Simulation summary

formula  case  method  remark  change from spin-orbit coupling in the Fermi level's depth in the band (undoped host with as many electrons in rigid bands) [eV]
In₂O₃ in the Ia-3 structure with 3.12% substitution of In by P (9.5×10²⁰ cm⁻³)  periodic neutral doping, 6 O neighbour shell, cell fixed at the r2SCAN lattice of the undoped host, site symmetry 2  r2SCAN meta-GGA  not checked against measurements  -0.002